[r²SCAN+rVV10] Be2BaN2(001) surface in I4/mcm: surface energy σ = 1.01 J m⁻²
[r2SCAN meta-GGA] inverse perovskite Ba3PbO in Pm-3m, (211) surface: surface energy σ = 0.55 J m⁻²
[r²SCAN+rVV10] Pt4BaRb(110) surface in F-43m: surface energy σ = 1.27 J m⁻²
[r²SCAN+rVV10] BiNbTa2(001) surface in I4/mmm: surface energy σ = 0.26 J m⁻²
[r2SCAN meta-GGA] NiBaGe2(110) surface in Cmcm, no spin: surface energy σ = 0.67 J m⁻²
[r2SCAN meta-GGA] Rh4CaCsGe4(001) surface in P4/mmm: surface energy σ = 0.33 J m⁻²
[rev-vdW-DF2] 2H-PbI2 in P-3m1, (01-13) surface: surface energy σ = 0.18 J m⁻²
[r2SCAN meta-GGA] nisbite (NiSb2), (010)-oriented surface, no spin: surface energy σ = 0.85 J m⁻²